tetragonal NaGdOs3Si3 in P4/nmm, no. 129
functional: r2SCAN
formation energy: -0.5 eV per atom

tetragonal Ni17AgSn4Se4 in P4mm, no. 99
functional: r2SCAN
volume: 14 Å³ per atom

orthorhombic Ba5NiBi2 in Pnnm, no. 58
functional: r2SCAN+rVV10
formation energy: -0.7 eV per atom

Na6TaSbS8 in P-4
functional: r2SCAN+rVV10
bulk modulus: 27 GPa

orthorhombic Sr7Ge2S6 in Fmm2, no. 42
functional: r2SCAN
shear modulus: 21 GPa
Young's modulus: 52 GPa

tetragonal ordered Mg0.5Cd0.5Te in P-4m2, no. 115
functional: HSE06
computed band gap: 2.0 eV

triclinic K14Ni8Sn9O32 in P1, no. 1
functional: r2SCAN+U
density: 5.07 g/cm³
energy above competing phases: 33 meV/atom

tetragonal Sr2HfO4 in P42/ncm, no. 138
functional: PBE0
magnetic moment: 0.0 μB per atom